First-principles data

LiGeTaO₅ (C2/c) was studied in r2SCAN (remark: doubtful: it includes the strain energy of another functional's geometry), where its ΔEf equals -2.53 eV atom⁻¹.
Within LDA, an Al atom occupying a Ge lattice site (site 2 of 4) in Ge₄STeSe₂ (Pm) (1 of 16 replaced) (remark: doubtful) is found to have a cell spin magnetic moment of 0.108 μ_B and a largest local magnetic moment (spin contribution) of 0.009 μ_B.
Within MACE-MPA-0+D3(BJ) (machine-learned potential), CdHg₃I₈ (Pmm2) is found to have a ΔEf of -0.67 eV atom⁻¹.
Within PBE+D3(BJ), an Al atom occupying a Sn lattice site (next to 5 S and 1 Se) in SnSSe (P1) (1 of 8 replaced) is found to have a ΔE_sub of -0.49 eV.
a TaMn₂(101̄0) slab (P6₃/mmc) (8.2 Å slab) was studied in PBEsol (remark: doubtful), where its average DOS within approximately ±0.2 eV of the Fermi level equals 1.502 states/eV per atom.
A neutral O vacancy (next to 3 Al) in Al2InGaO6 (P-3m1) (30-atom cell, from the pure elements) was studied in PBE, where its E_f equals 6.05 eV.
Within r2SCAN+rVV10, the (010) face of iron tetraboride (FeB₄) (Pnnm) (10.5 Å slab) (remark: doubtful: it includes the strain energy of another functional's geometry) is found to have an E_surf of 4.01 J m⁻².
Within SevenNet-l3i5 (machine-learned potential), RuGeO₄ (Cmmm) is found to have a lowest zone-center optical phonon frequency (negative if imaginary) of 105.9 cm⁻¹.
ScInGaN₃ (P3m1) was studied in PET-OMat-S+D3(BJ) (machine-learned potential), where its G_VRH equals 96.29 GPa, its VRH Young's modulus equals 247.7 GPa, its C11 equals 347.2 GPa, its C12 equals 143.7 GPa, its C13 equals 98.77 GPa and its C33 equals 363.1 GPa.
Pb2SeTe (R-3m) was studied in PBE, where its volume per atom equals 32.4 Å³/atom.
A (110) film of TiAu (about 7 Å thick, with Pt for the outermost Au) was studied in PBE, where its work function Φ equals 4.06 eV.
Pt3Ag2 (C2/m) was studied in PBEsol, where its volume per atom equals 15.5 Å³/atom.
a Ti₅NbN₆(100) slab (C2/m) (6.4 Å slab) was studied in PBEsol, where its mean distance to the closest neighbouring atom equals 2.059 Å, its film thickness measured between the outermost atomic centers equals 4.469 Å and its minimum interatomic distance equals 1.990 Å.
Hf3ZrN4 (Cm) was studied in optB88-vdW, where its average DOS within approximately ±0.4 eV of the Fermi level equals 0.255 states/eV per atom.
a L1₀-ordered AuAg(110) slab (8.2 Å slab) was studied in PBE, where its E_surf equals 0.85 J m⁻².
A sheet of WMoTeSe₃ was studied in rev-vdW-DF2 (remark: doubtful), where its electron affinity χ equals 3.71 eV.
A B atom occupying a Si lattice site (site 4 of 5) in SnSi₁₃ (R3) (1 of 26 replaced) was studied in LDA (remark: doubtful: it includes the strain energy of another functional's geometry), where its ΔE_sub equals 0.79 eV.
an AgRu(112̄0) slab (P6̄m2) (8.1 Å slab) was studied in RPBE, where its work function Φ equals 4.20 eV.
A Cl atom occupying an O lattice site (site 3 of 4) in SrCaIr₃O₈ (R3m) (1 of 16 replaced) was studied in r2SCAN, where its average DOS within approximately ±0.4 eV of the Fermi level equals 0.413 states/eV per atom.
a zinc-blende aluminum arsenide(110) slab (F4̄3m) (10.0 Å slab) was studied in PBEsol, where its mean distance to the closest neighbouring atom equals 2.443 Å, its film thickness measured between the outermost atomic centers equals 8.481 Å and its minimum interatomic distance equals 2.423 Å.
MnNiO₂ (P4/mmm) was studied in PBE (remark: not the ground state), where its cell parameter a equals 3.079 Å, its c-axis lattice parameter equals 4.220 Å, its crystal density equals 6.047 g/cm³, its mean distance to the closest neighbouring atom equals 2.110 Å and its minimum interatomic distance equals 2.110 Å.
a BaPtSi₃(100) slab (I4mm) (6.6 Å slab) was studied in r2SCAN, where its mean distance to the closest neighbouring atom equals 2.624 Å, its film thickness measured between the outermost atomic centers equals 4.783 Å and its minimum interatomic distance equals 2.372 Å.
SnSiO₄ (Cmmm) was studied in rVV10, where its volume per atom equals 10.3 Å³/atom.
An Al substitutional in BC8 carbon (1 of 32 replaced) was studied in SCAN (remark: doubtful: it includes the strain energy of another functional's geometry), where its ΔE_sub equals 5.18 eV.